Computed values

compound & symmetry & theory & mixing enthalpy with respect to C2/m Ge$_4$Si and C2/m Ge$_4$Sn [meV/atom] \\
\hline
ordered Ge$_{0.8}$Sn$_{0.1}$Si$_{0.1}$ & Cm & DFT (r2SCAN) & 8.622 \\